Computed values

We ran optB88-vdW//r2SCAN+rVV10 on the reaction BCl3 → BCl2* + Cl* (opening one of the surface's Si-O bonds) on dried amorphous SiO2, with strained, exposed Si and 1.4 free OH per nm² (1.45 nm² cell) (remark: r2SCAN+rVV10 missed its lab check on barriers; one patch of a glass that a learned potential made; the slab has a lower form) and found that its ETS − EIS, with the adsorbed state as initial state (IS) is 0.26 eV and its transition-state energy relative to the separated reactants is -0.35 eV. When an O atom (bonded to 2 In and 1 Ga; 3.67 Å from the defect) at interstitial H (charge -1; as a hydroxyl; nearest metals In at 2.6 Å, Zn at 2.7 Å, In at 2.7 Å, Ga at 3.0 Å and Ga at 3.1 Å) in amorphous InGaZnO4 of low density (4.75 g/cm³) is calculated with LAK on r2SCAN geometries (remark: such values missed their lab check; a learned potential made the glass; metals trap two of the electrons, and in HSE06 such forms are almost never as stable as charge +1), the ¹⁷O C_Q is 4.50 MHz.